gas-phase dissociation InMe2(CF3)⁻ → InMe2 + CF3⁻ by ωB97M-V//ωB97X-D3(BJ) (remark: not checked against measurements) => ΔE of dissociation at 0 K 1.98 eV